* Ag2 Ge1 Pb1 S4 (Ama2), neutral Ge on the Pb site (GePb), vs. pure elements, 32 atoms/cell: SCAN (remark: doubtful: it includes the strain energy of another functional's geometry) formation energy 1.1 eV
* Nb2WCo9 (P4/mmm), neutral W vacancy, 48-atom cell: vdW-DF3-opt2 (remark: doubtful: the average over energy may be far from the value at the Fermi level itself, and can even change the other way) near-Fermi-level density of states (DOS, window half-width ≈ 0.4 eV) 1.156 states/eV per atom
* ordered Ba0.5Sr0.5NiZnGe2 (C222): DFT-r2SCAN longitudinal acoustic velocity (polycrystalline average) 4.175 km s⁻¹, transverse elastic wave velocity in the polycrystal 2.273 km s⁻¹, Debye characteristic temperature from elastic data 280.7 K
* Nb7C3N4 (P-6m2), P substituting for N (site 2 of 2), 25% P: DFT-r2SCAN near-Fermi-level density of states (DOS, window half-width ≈ 0.4 eV) 0.477 states/eV per atom
* dihafnium silicide (I4/mcm): PET-OMat-S (machine-learned potential) atomic volume 19 Å^3/atom
* Mg1 P3 Rh4 Y2 (C222), Sb dopant on a P site (SbP) (8-fold site), 1-in-9 replacement: r²SCAN-L (remark: doubtful: it includes the strain energy of another functional's geometry) substitution energy 0.3 eV
* rubidium metaarsenite (Pbcm), neutral Li interstitial (Li_i), calculated in a cell of 32 atoms: DFT-HSE06 calculated maximum bandgap in the neighbourhood of the Fermi energy 3.557 eV, calculated E_gap (HOMO-LUMO) 0.864 eV, net μ_spin per cell 1 μ_B, largest on-site spin moment 0.152 μ_B
* ordered Si1.5Ge0.5C(100) surface (Pmn21), 4.7 Å thick: DFT-PBEsol near-Fermi-level density of states (DOS, window half-width ≈ 0.2 eV) 0.336 states/eV per atom
* Ta5WCN5 (Pm), F substituting for N (site 1 of 5), 1 in 10: PET-MAD-S 1.6 (machine-learned potential) substitution energy 1.0 eV
* Au1 K1 Se1 (Cmcm), Zn dopant on an Au site (ZnAu), 1-in-8 replacement: mBEEF (remark: doubtful: it includes the strain energy of another functional's geometry) substitution energy 1.7 eV
* Al1 F1 O4 Sr3 (I4/mcm), K dopant on a Sr site (KSr) (10-fold site), 1-in-12 replacement: DFT-PBEsol substitution energy 3.8 eV
* Bi12 Cl2 S19 Sn3 (Cm), pair in the close arrangement: MACE-MPA-0 (machine-learned potential) (remark: doubtful: it includes the strain energy of another functional's geometry) E_int of the pair (< 0 for attraction) -0.057 eV
* Ni1 O6 Sr1 Te1 (P312): DFT-PBEsol elastic constant C13 60.73 GPa, elastic constant C33 127.8 GPa, elastic constant C44 43.42 GPa, Poisson's ratio (Voigt–Reuss–Hill average) 0.294, longitudinal acoustic velocity (polycrystalline average) 5.802 km s⁻¹, transverse elastic wave velocity in the polycrystal 3.132 km s⁻¹
* Cu2 Ga1 Y2(110) surface (Cmmm), 7.7 Å thick: PET-OMat-S (machine-learned potential) surface energy γ 1.2 J/m^2
* Al3 Pt1 Ta1 Ti1(010) surface (Amm2), 11.6 Å thick: HISS calculated energy band gap 0.0 eV
* Sr3Au2In7 (C2/m), (100) surface, 15.0 Å film: BEEF-vdW (remark: doubtful) near-Fermi-level density of states (DOS, window half-width ≈ 0.2 eV) 0.505 states/eV per atom